First-principles data

optB88-vdW run on YRhAuAg (Pmmm) finished: formation energy = -0.60 eV/atom
DFT-LDA run on BaY₂Si₆ (R3̄m) finished: formation energy = -0.48 eV/atom
SevenNet-0 (machine-learned potential) run on Zr₂SnC MAX phase (P6₃/mmc) finished: formation energy = -0.81 eV/atom
r2SCAN meta-GGA run on Sc2Co3Pt (R-3m) finished: formation energy = -0.60 eV/atom
optB86b-vdW run on In₂AlP₂N (Cm) (remark: doubtful: it includes the strain energy of another functional's geometry) finished: formation energy = -0.33 eV/atom
HSE06 hybrid DFT run on Ti₂AgNiAl₂ (P6̄m2) (remark: doubtful: it includes the strain energy of another functional's geometry) finished: formation energy = -0.28 eV/atom
optB86b-vdW run on ScPdP (P6̄2m) (remark: doubtful: it includes the strain energy of another functional's geometry) finished: formation energy = -1.26 eV/atom
r²SCAN+SOC run on Hf₄AgZnN₂ (P6̄m2) (remark: doubtful: it includes the strain energy of another functional's geometry) finished: formation energy = -0.98 eV/atom
r²SCAN+D3(BJ)-ATM run on ordered CaCdSi₀.₇₅Ge₀.₂₅ (I4mm) finished: formation energy = -0.42 eV/atom
r²SCAN-L run on LaRh₂B₂C (I4/mmm) finished: formation energy = -0.65 eV/atom
r2SCAN meta-GGA run on AgBC₄P₂N₂ (Cmm2) finished: formation energy = 0.57 eV/atom
PET-OMat-S (machine-learned potential) run on TiNiAl₂ (Cmcm) finished: formation energy = -0.52 eV/atom
HSE06 hybrid DFT run on K₂CaCd₂Te₄ (C2/m) (remark: doubtful: it includes the strain energy of another functional's geometry) finished: formation energy = -1.09 eV/atom
HSE06 hybrid DFT run on LaMg (Cmcm) (remark: doubtful: it relaxed to a cell whose proportions differ from the given one's by over 8%) finished: formation energy = 0.03 eV/atom; vs experiment: LaMg (β-brass type, Pm-3m): formation enthalpy -24.3 kJ/mol (292 K)
MACE-MPA-0 (machine-learned potential) run on MgInAlO₄ (R3m) finished: formation energy = -2.55 eV/atom
vdW-DF-cx run on Mo₄GeC₂Sb (P6̄m2) (remark: doubtful: it includes the strain energy of another functional's geometry) finished: formation energy = -0.05 eV/atom
DFT (PBEsol) run on BeZn5Te6 (P3m1) finished: formation energy = -0.37 eV/atom
WC run on A15 Ti₃Ir (Pm3̄n) finished: formation energy = -0.59 eV/atom
DFT-LDA run on ZrRu₂Si₂ (I4/mmm) (remark: doubtful: it includes the strain energy of another functional's geometry) finished: formation energy = -0.77 eV/atom
PET-OMat-S (machine-learned potential) run on Zr2CuAl2 (P4/mbm) finished: formation energy = -0.37 eV/atom
DFT (PBEsol) run on Rb₃TaSeTe₃ (R3m) finished: formation energy = -0.81 eV/atom
DFT (PBEsol) run on BaTa₂F₆ (P3̄1m) finished: formation energy = -2.66 eV/atom
MS1 run on InAl5N4P2 (P3m1) (remark: doubtful: it includes the strain energy of another functional's geometry) finished: formation energy = -0.79 eV/atom
r2SCAN meta-GGA run on VTa2Nb2 (C2/m) finished: formation energy = 0.05 eV/atom